First-principles data

Mg2SiN4 (P-4) by r2SCAN => calculated minimum direct band gap 3.23 eV
Cd5Te4S (R3m) by r2SCAN+rVV10 => E_f -0.5 eV/atom
Ruddlesden-Popper Sr3Mo2O7 (I4/mmm), (001) surface by r2SCAN => electron work function 1.6 eV
Cs2KSbBr6 (Fm-3m) by HSE06 => calculated minimum direct band gap 3.59 eV, calculated SOC-corrected band gap 3.47 eV
Sc5As4Se (Immm), (105) surface by r2SCAN => electron work function 3.8 eV
Magnéli phase V5O9 (P-1) by r2SCAN+U+rVV10 => calculated bandgap 0.0 eV; vs experiment: band gap 0.2 eV
InRuO4 (P2/c) by r2SCAN => weighted surface energy of the Wulff shape 1.184 J m⁻², dominant facet family's share of the equilibrium crystal shape (ECS) area 36 %, flatness of the equilibrium crystal habit 1.01, particle elongation (Gibbs–Wulff construction) 1.39, Wadell sphericity of the Wulff polyhedron 0.91, formation energy of a 5 nm nanoparticle -1.261 eV/atom
Na2TlSb4 (Pbam) by r2SCAN+rVV10 => mean atomic volume 31 Å3/atom
ScGaO3 (C2/m), (100) surface by band alignment in G0W0 (on r2SCAN's bands) => IP (G0W0) 8.06 eV, G0W0 electron affinity of the most stable surface 1.96 eV
tetragonal CaTiO3 perovskite by DD-r2SCANH => lowest direct band-to-band transition energy minus band gap in DD-r2SCANH 0.02 eV
CaB2O4 (P21/c) by r2SCAN => bulk modulus B_0 169 GPa
LiV4O10 (P-1) by r2SCAN+U (remark: the magnetic order is undecided) => magnetization M 0.1 μB/atom